First-principles data

| formula | symmetry | method | result |
|---|---|---|---|
| Lu5Si3B | P63/mcm | DFT (r2SCAN) | formation enthalpy -0.62 eV/atom |
| Ti4CoRh3 | P4/mmm | DFT (r2SCAN) | ħω_p (intraband, unscreened) 4.01 eV; minimum Drude plasma frequency over polarization directions 2.96 eV; lowest plasmon frequency 11.80 eV; solar absorptance αs (opaque) 43 %; light transmittance τv of a 10 nm layer 27 %; width of the hyperbolic frequency range 0.00 eV |
| CaPt6B4 | P-3m1 | DFT (r2SCAN) | ħω_p (intraband, unscreened) 4.26 eV; lowest plasmon frequency 15.93 eV; −Re(ε)/Im(ε) at a wavelength of 633 nm 0.35; solar absorptance αs (opaque) 47 %; light transmittance τv of a 10 nm layer 39 %; width of the hyperbolic frequency range 0.00 eV |
| Ca2Mg3In2 | C2/m | DFT (r2SCAN) | formation enthalpy -0.30 eV/atom |
| CsPdH | Cmcm | r2SCAN+rVV10 | dE_g/dP 103 meV/GPa; computed V(dE_g/dV) -2.00 eV; computed direct-gap volume deformation potential aV -2.00 eV; bulk modulus −V(∂P/∂V) 19.4 GPa |
| Li3Sc2NpS6 | C2/m | DFT (r2SCAN) | computed band gap 0.65 eV |
| Cs5NaCl6 | C2/m | hybrid DFT (HSE06) | computed band gap 6.06 eV |
| K2Zn3SiAs4 | C222 | DFT (r2SCAN) | average Bader charge of K 0.81 e; average Bader charge of Zn 0.55 e; average Bader charge of Si 0.97 e; average Bader charge of As -1.06 e |
| PdV2Te4 | I41/amd | r2SCAN+rVV10 | V-projected spin moment magnitude from a calculation with spin-orbit coupling 2.02 μ_B |
| LiTl2GaI4 | P2/m | r2SCAN+rVV10 shifted to the HSE06 gap | refractive index nb at 589 nm 2.71; refractive index n at 15° from [100] (λ = 589 nm) 2.72; RI at 589 nm (34° from the c axis) 2.77 |
| Pd3Au | Imm2 | DFT (r2SCAN) | magnetic moment per atom 0.22 Bohr magnetons per atom |
| Pd6Sn2As | P-62m | DFT (r2SCAN) | Fermi-level DOS including spin-orbit effects 0.20 per eV per atom |
| Ti2VAlC | P4/mmm | DFT (r2SCAN) | imaginary dielectric function ε2 (interband only) at 0.5 eV 45; imaginary dielectric function ε2 (interband only) at 0.75 eV 29; imaginary dielectric function ε2 (interband only) at 1 eV 28; imaginary dielectric function ε2 (interband only) at 1.25 eV 24; imaginary dielectric function ε2 (interband only) at 1.5 eV 21; imaginary dielectric function ε2 (interband only) at 2 eV 21 |
| SrHfSb2 | R-3m | r2SCAN+rVV10 | color coordinate L* 66; CIELAB a* (+ red, − green) 12; b* 4; CIELAB chroma 13 |
| Th3Ir2Ge4 | C2/m | DFT (r2SCAN) | V/N 21.9 Å³/atom |
| MgNi5Zn4 | P4/mmm | DFT (r2SCAN) | Fermi-level density of states 0.30 per eV per atom |
| Mg2CuAl3 | P63/mmc | DFT (r2SCAN) | Cu 3d electron count per atom (filled states) 9.7; occupied Cu 3d band center relative to the Fermi level -4.03 eV; Al 3p electron count per atom (filled states) 2.8; occupied Al 3p band center relative to the Fermi level -3.84 eV |
| Eu3IrO7 | Cmcm | DFT (r2SCAN) | computed full band gap of the gapped spin channel 2.51 eV |
| ScNb4Te8 | P63/mmc | r2SCAN+rVV10 | magnetic moment per atom 0.00 Bohr magnetons per atom |
| Co6(P3O10)(P2O7)2 | P21/m | r2SCAN+U | Bader volume averaged over Co sites 9.5 Å³; Bader volume averaged over P sites 2.8 Å³; Bader volume averaged over O sites 14.1 Å³ |
| Fr2MnF5 | P4/mmm | r2SCAN+U shifted to the HSE06 gap | n(0) 1.51; optical dielectric constant 2.27; refractive index at 589 nm 1.52; birefringence in the long-wavelength limit 0.033; Δn at 589 nm 0.035; Abbe number (νd) 66 |
| laurionite-type Pb(OH)Br | - | r2SCAN shifted to the HSE06 gap + spin-orbit coupling | refractive index na at 589 nm 2.21; refractive index nb at 589 nm 2.27; index of refraction for c-polarized light (589 nm) 2.31 |
| K2AuAsI6 | R3 | r2SCAN+rVV10 | formation enthalpy -0.71 eV/atom |
| CsFeO2 | Pbca | r2SCAN+U | Bader volume averaged over Cs sites 31.3 Å³; Bader volume averaged over Fe sites 9.5 Å³; Bader volume averaged over O sites 16.6 Å³ |